Formula, Symmetry, System, Functional, Remark, Result, observed
monoclinic Ga3AlP3As, #8, +3% uniaxial strain along [010], GFN1-xTB (tight binding), -, volume 22.7 Å³/atom, -
RuCuAl4, P4/mmm, -, PBEsol, -, lattice constant a 4.265 Å; lattice constant c 5.396 Å; density 4.610 g/cm³; mean distance to the nearest neighbour 2.518 Å, -
monoclinic GeSi3C6, #8, "+2.4% biaxial strain in the (010) plane, other dimensions held", r2SCAN, doubtful, energy relative to the unstrained cell 16.30 meV/atom, -
rhombohedral potassium sodium iodide (KNaI2), #166, +3% biaxial strain in the (0001) plane, r2SCAN, -, "energy relative to the unstrained cell 4.061 meV/atom; mean in-plane stress, positive in tension 0.501 GPa", -
cubic intermetallic SrMg, #221, -, MACE-MPA-0 (machine-learned potential), without LO-TO splitting, highest zone-center phonon 158 cm-1, -
rhombohedral lutetium indium gallium nitride (Lu3InGaN5), #160, -, HSE03, -, computed band gap 2.07 eV, -
Pb2Bi2Se5, P-3m1, -2% biaxial strain in the (0001) plane, rev-vdW-DF2, -, "energy relative to the unstrained cell 6.111 meV/atom; mean in-plane stress, positive in tension -1.600 GPa", -
trigonal SiSn, #156, -2% biaxial strain in the (11-20) plane, LAK, -, density of states within about 0.2 eV of the Fermi level 0.120 states/eV per atom, -
trigonal niobium vanadium carbide (Nb3VC2), #156, +3.6% shear strain between [0001] and [11-20], PBE, -, mean distance to the nearest neighbour 2.143 Å; shortest distance from V to its first shell of neighbours 2.067 Å; longest distance from V to its first shell of neighbours 2.080 Å, -
ReSSe, P63mc, at 2 GPa, LDA, "doubtful: the k-mesh, or the interpolation on it, may be too coarse", density of states within about 0.2 eV of the Fermi level 0.695 states/eV per atom, -
triclinic lithium bismuth vanadium oxide (LiBiV4O12), #2, at 10 GPa, PBE0, -, computed band gap 3.04 eV, -
epsilon-gallium telluride, #187, -, HSE06+D3(BJ), -, computed band gap 0.92 eV, GaTe (C2/m): band gap = 1.69 eV (298 K)
rhombohedral SrSnCSe, #160, at 2 GPa, optB88-vdW, -, mean Fermi velocity 2.061 10⁵ m/s, -
tetragonal magnesium copper manganese oxide (Mg14CuMnO16), #123, -0.8% biaxial strain in the (001) plane, PBEsol, -, lattice constant a 8.401 Å; lattice constant c 4.220 Å; density 3.985 g/cm³; mean distance to the nearest neighbour 2.070 Å; shortest distance from Mn to its first shell of neighbours 2.081 Å; longest distance from Mn to its first shell of neighbours 2.110 Å, -
orthorhombic magnesium hafnium titanium oxide (Mg4HfTiO8), #17, +0.8% biaxial strain in the (001) plane, r2SCAN, -, volume 11.2 Å³/atom, -
orthorhombic titanium tungsten oxide (TiWO5), #31, -, PBE, -, volume 13.5 Å³/atom, -